| crystal | case | theory | remark | distance from the I atom to its nearest neighbour, Si (charge +3) [Å] | displacement of the I atom from the lattice site (charge +3) [Å] | distance from the I atom to its nearest neighbour, Si (charge +2) [Å] | displacement of the I atom from the lattice site (charge +2) [Å] | distance from the I atom to its nearest neighbour, Si (charge 0) [Å] | displacement of the I atom from the lattice site (charge 0) [Å] |
|---|---|---|---|---|---|---|---|---|---|
| 4H-SiC | I_C, on the 2b site with 4 Si neighbours at a mean 1.88 Å | DFT (r2SCAN) | this charge state isn't settled | 2.38 | 0.01 | 2.40 | 0.09 | 2.41 | 0.04 |